Task: estimate the HISS result for a near-interface O vacancy with added NH, for a-HfO2 on a-In2O3 (1.3 Å into the amorphous In2O3 from interface 1) (remark: one site in one model; a metastable level in HSE06; the passivant doesn't stay bonded at the defect; a nearby site is lower; a lower state of another sort isn't counted; includes a wider rearrangement of the stack; its depth differs with its charge; the same calculation in HSE06 missed its lab check).
Answer: +3/+2 CTL referenced to the VBM of amorphous In2O3 1.79 eV